Calculated properties

r²SCAN predicts that Pt<sub>3</sub>CaB<sub>2</sub> (P6/mmm) has a mass density of 12.81 g/cm3, an average distance from each atom to its closest neighbor of 2.414 angstrom, a cell parameter a of 5.429 angstrom, a unit-cell parameter c of 3.286 angstrom and a mean distance between the platinum site and the 4 closest atoms of 2.270 angstrom.
Experiment gives NbCr2 (Fd-3m) a density of 7.7 g/cm³ (C15, 298 K) and a = 6.95 Å (MgCu2 type). r²SCAN gives C15 NbCr2 (Fd-3m) a mass density of 7.914 g/cm3, an average distance from each atom to its closest neighbor of 2.585 angstrom, a cell parameter a of 6.914 angstrom and a mean distance between the niobium site and the 16 closest atoms of 2.898 angstrom.